Simulation summary

In experiments on Pb4O2(SO4)(OH)2 (P-1), the refractive index is 2.1 (powder). According to r²SCAN+rVV10 shifted to the HSE06 gap, Pb4O2(SO4)(OH)2 (space group P-1, triclinic) has a static refractive index n(0) of 2.03, a high-frequency dielectric constant ε_∞ of 4.13, an index of refraction n for 589 nm light of 2.09, a double refraction at long wavelengths of 0.075, a birefringence Δn at 589 nm of 0.087 and an Abbe number of 23.

According to r²SCAN+rVV10 shifted to the HSE06 gap, Sr6TeSe3S2 (space group C2/m, monoclinic) has a static refractive index n(0) of 2.18, a high-frequency dielectric constant ε_∞ of 4.76, an index of refraction n for 589 nm light of 2.29, a double refraction at long wavelengths of 0.004, a birefringence Δn at 589 nm of 0.009 and an Abbe number of 13.

According to r²SCAN+U shifted to the HSE06 gap, Ba2CaCr2F14 (space group P2/c, monoclinic) has a static refractive index n(0) of 1.57, a high-frequency dielectric constant ε_∞ of 2.47, an index of refraction n for 589 nm light of 1.60, a double refraction at long wavelengths of 0.056, a birefringence Δn at 589 nm of 0.066 and an Abbe number of 25.

At the r²SCAN+rVV10 shifted to the HSE06 gap level, Li2LaBiSe4 (space group P2/m) shows a static refractive index n(0) of 2.90, a high-frequency dielectric constant ε_∞ of 8.42, an index of refraction n for 589 nm light of 3.28, a double refraction at long wavelengths of 0.107, a birefringence Δn at 589 nm of 0.154 and a threshold energy for direct absorption of 1 per micrometer of 2.61 eV.

At the r²SCAN+rVV10 shifted to the HSE06 gap level, PI3 (space group P-31m) shows a static refractive index n(0) of 3.12, a high-frequency dielectric constant ε_∞ of 9.71, an index of refraction n for 589 nm light of 3.94, a double refraction at long wavelengths of 0.256, a birefringence Δn at 589 nm of 0.617 and a threshold energy for direct absorption of 1 per micrometer of 2.33 eV.

According to r²SCAN+rVV10 shifted to the HSE06 gap, Rb3La2PuSe6 (space group C2/m, monoclinic) has a static refractive index n(0) of 2.11, a high-frequency dielectric constant ε_∞ of 4.43, an index of refraction n for 589 nm light of 2.18, a double refraction at long wavelengths of 0.121, a birefringence Δn at 589 nm of 0.148 and a threshold energy for direct absorption of 1 per micrometer of 3.07 eV.

According to r²SCAN shifted to the HSE06 gap, LiBa4Pu3O12 (space group C2/m, monoclinic) has a static refractive index n(0) of 2.05, a high-frequency dielectric constant ε_∞ of 4.21, an index of refraction n for 589 nm light of 2.11, a double refraction at long wavelengths of 0.053, a birefringence Δn at 589 nm of 0.091 and a threshold energy for direct absorption of 1 per micrometer of 3.01 eV.

According to r²SCAN shifted to the HSE06 gap + spin-orbit coupling, Cs2Sr2BiP (space group P4mm, tetragonal) has a static refractive index n(0) of 2.52, a high-frequency dielectric constant ε_∞ of 6.36, an index of refraction n for 589 nm light of 3.16, a double refraction at long wavelengths of 0.047, a birefringence Δn at 589 nm of 0.320 and a threshold energy for direct absorption of 1 per micrometer of 1.57 eV.

At the r²SCAN+rVV10 shifted to the HSE06 gap level, C14H12Cl4Sn (space group C2/c, monoclinic) shows a static refractive index n(0) of 1.87, a high-frequency dielectric constant ε_∞ of 3.50, an index of refraction n for 589 nm light of 1.94, a double refraction at long wavelengths of 0.137, a birefringence Δn at 589 nm of 0.191 and an Abbe number of 17.

According to r²SCAN shifted to the HSE06 gap, Sr5Al10Si14O48 (space group P1) has a static refractive index n(0) of 1.55, a high-frequency dielectric constant ε_∞ of 2.40, an index of refraction n for 589 nm light of 1.56, a double refraction at long wavelengths of 0.010, a birefringence Δn at 589 nm of 0.010 and an Abbe number of 75.

According to r²SCAN+rVV10 shifted to the HSE06 gap, NH4AgWS4 (space group I-4) has a static refractive index n(0) of 2.42, a high-frequency dielectric constant ε_∞ of 5.87, an index of refraction n for 589 nm light of 2.68, a double refraction at long wavelengths of 0.087, a birefringence Δn at 589 nm of 0.070 and a threshold energy for direct absorption of 1 per micrometer of 2.77 eV.

At the r²SCAN+U shifted to the HSE06 gap level, Rb2MgNiF6 (space group P4/mmm, tetragonal) shows a static refractive index n(0) of 1.50, a high-frequency dielectric constant ε_∞ of 2.25, an index of refraction n for 589 nm light of 1.51, a double refraction at long wavelengths of 0.008, a birefringence Δn at 589 nm of 0.010 and an Abbe number of 95.

At the r²SCAN shifted to the HSE06 gap level, LaCeO2Te (space group I4mm, tetragonal) shows a static refractive index n(0) of 2.26, a high-frequency dielectric constant ε_∞ of 5.13, an index of refraction n for 589 nm light of 2.34, a double refraction at long wavelengths of 0.100, a birefringence Δn at 589 nm of 0.113 and an Abbe number of 20.

According to r²SCAN+rVV10 shifted to the HSE06 gap, C18H26N4NiO4 (space group P-1, triclinic) has a static refractive index n(0) of 1.69, a high-frequency dielectric constant ε_∞ of 2.84, an index of refraction n for 589 nm light of 1.72, a double refraction at long wavelengths of 0.241, a birefringence Δn at 589 nm of 0.276 and an Abbe number of 30.

At the r²SCAN shifted to the HSE06 gap level, Cs3WH7 (space group Fmm2) shows a static refractive index n(0) of 1.82, a high-frequency dielectric constant ε_∞ of 3.33, an index of refraction n for 589 nm light of 1.88, a double refraction at long wavelengths of 0.013, a birefringence Δn at 589 nm of 0.021 and a threshold energy for direct absorption of 1 per micrometer of 2.79 eV.

According to r²SCAN+U shifted to the HSE06 gap, CaMg30MnO32 (space group P4/mmm) has a static refractive index n(0) of 1.71, a high-frequency dielectric constant ε_∞ of 2.92, an index of refraction n for 589 nm light of 1.73, a double refraction at long wavelengths of 0.000, a birefringence Δn at 589 nm of 0.000 and an Abbe number of 62.

According to r²SCAN+rVV10 shifted to the HSE06 gap, DyYGeCl2 (space group P3m1) has a static refractive index n(0) of 3.38, a high-frequency dielectric constant ε_∞ of 11.5, an index of refraction n for 589 nm light of 2.23, a double refraction at long wavelengths of 1.046, a birefringence Δn at 589 nm of 1.116 and a threshold energy for direct absorption of 1 per micrometer of 0.94 eV.

At the r²SCAN+rVV10 shifted to the HSE06 gap level, Cs2Ag3Br5 (space group C2/m, monoclinic) shows a static refractive index n(0) of 1.91, a high-frequency dielectric constant ε_∞ of 3.64, an index of refraction n for 589 nm light of 1.96, a double refraction at long wavelengths of 0.020, a birefringence Δn at 589 nm of 0.023 and an Abbe number of 23.

According to r²SCAN+rVV10 shifted to the HSE06 gap, Na3Ba2SrAs2P (space group Amm2, orthorhombic) has a static refractive index n(0) of 2.74, a high-frequency dielectric constant ε_∞ of 7.50, an index of refraction n for 589 nm light of 3.37, a double refraction at long wavelengths of 0.006, a birefringence Δn at 589 nm of 0.139 and a threshold energy for direct absorption of 1 per micrometer of 1.75 eV.

According to r²SCAN+rVV10 shifted to the HSE06 gap, C9H8AgN5O3S2 (space group P2_1, monoclinic) has a static refractive index n(0) of 1.87, a high-frequency dielectric constant ε_∞ of 3.52, an index of refraction n for 589 nm light of 1.93, a double refraction at long wavelengths of 0.282, a birefringence Δn at 589 nm of 0.316 and an Abbe number of 23.

According to r²SCAN shifted to the HSE06 gap, RbLiTiO3 (space group Cmcm) has a static refractive index n(0) of 1.87, a high-frequency dielectric constant ε_∞ of 3.48, an index of refraction n for 589 nm light of 1.90, a double refraction at long wavelengths of 0.092, a birefringence Δn at 589 nm of 0.097 and an Abbe number of 36.

According to r²SCAN+U+rVV10 shifted to the HSE06 gap, RbCo2ScCl8 (space group C2/m, monoclinic) has a static refractive index n(0) of 1.75, a high-frequency dielectric constant ε_∞ of 3.05, an index of refraction n for 589 nm light of 1.78, a double refraction at long wavelengths of 0.035, a birefringence Δn at 589 nm of 0.039 and an Abbe number of 29.

According to r²SCAN+U shifted to the HSE06 gap, MgFeTi4O10 (space group Amm2, orthorhombic) has a static refractive index n(0) of 2.21, a high-frequency dielectric constant ε_∞ of 4.87, an index of refraction n for 589 nm light of 2.34, a double refraction at long wavelengths of 0.102, a birefringence Δn at 589 nm of 0.124 and a threshold energy for direct absorption of 1 per micrometer of 2.02 eV.

According to r²SCAN+U shifted to the HSE06 gap, TlFeTeO6 (space group P-31c, trigonal) has a static refractive index n(0) of 2.19, a high-frequency dielectric constant ε_∞ of 4.79, an index of refraction n for 589 nm light of 2.31, a double refraction at long wavelengths of 0.067, a birefringence Δn at 589 nm of 0.064 and a threshold energy for direct absorption of 1 per micrometer of 2.68 eV.

According to r²SCAN+rVV10 shifted to the HSE06 gap, KGaPaBr6 (space group P-31c, trigonal) has a static refractive index n(0) of 1.78, a high-frequency dielectric constant ε_∞ of 3.17, an index of refraction n for 589 nm light of 1.81, a double refraction at long wavelengths of 0.052, a birefringence Δn at 589 nm of 0.058 and an Abbe number of 32.

As measured, CsPbI3 (phase not stated) has a refractive index of 2.46 (at 435 nm). At the r²SCAN+rVV10 shifted to the HSE06 gap level, α-CsPbI3 (space group Pm-3m) shows a static refractive index n(0) of 2.33, a high-frequency dielectric constant ε_∞ of 5.43, an index of refraction n for 589 nm light of 2.77, a threshold energy for direct absorption of 1 per micrometer of 1.80 eV, a theoretical absorption edge offset above E_g of 0.04 eV and a threshold energy for direct absorption of 10 per micrometer of 2.50 eV.

At the r²SCAN shifted to the HSE06 gap level, Sr2PdO3 (space group Immm, orthorhombic) shows a static refractive index n(0) of 2.14, a high-frequency dielectric constant ε_∞ of 4.57, an index of refraction n for 589 nm light of 2.23, a double refraction at long wavelengths of 0.199, a birefringence Δn at 589 nm of 0.232 and a threshold energy for direct absorption of 1 per micrometer of 3.47 eV.

At the r²SCAN+rVV10 shifted to the HSE06 gap level, C8H7BF3K (space group Pca21) shows a static refractive index n(0) of 1.66, a high-frequency dielectric constant ε_∞ of 2.76, an index of refraction n for 589 nm light of 1.71, a double refraction at long wavelengths of 0.262, a birefringence Δn at 589 nm of 0.322 and an Abbe number of 17.

At the r²SCAN+rVV10 shifted to the HSE06 gap level, SrPb2SnBr8 (space group P2/m, monoclinic) shows a static refractive index n(0) of 2.11, a high-frequency dielectric constant ε_∞ of 4.47, an index of refraction n for 589 nm light of 2.23, a double refraction at long wavelengths of 0.026, a birefringence Δn at 589 nm of 0.017 and an Abbe number of 12.

According to r²SCAN shifted to the HSE06 gap, Ag2CuPtO4 (space group P2/m) has a static refractive index n(0) of 2.66, a high-frequency dielectric constant ε_∞ of 7.07, an index of refraction n for 589 nm light of 3.03, a double refraction at long wavelengths of 0.383, a birefringence Δn at 589 nm of 0.688 and a threshold energy for direct absorption of 1 per micrometer of 2.40 eV.

According to r²SCAN+rVV10 shifted to the HSE06 gap, PmTmCl3 (space group C2/m, monoclinic) has a static refractive index n(0) of 2.73, a high-frequency dielectric constant ε_∞ of 7.44, an index of refraction n for 589 nm light of 2.58, a double refraction at long wavelengths of 0.378, a birefringence Δn at 589 nm of 1.741 and a threshold energy for direct absorption of 1 per micrometer of 1.32 eV.

At the r²SCAN+rVV10 shifted to the HSE06 gap level, RbKSn2Sb2 (space group P3m1, trigonal) shows a static refractive index n(0) of 3.21, a high-frequency dielectric constant ε_∞ of 10.3, an index of refraction n for 589 nm light of 4.19, a double refraction at long wavelengths of 0.448, a birefringence Δn at 589 nm of 1.369 and a threshold energy for direct absorption of 1 per micrometer of 1.19 eV.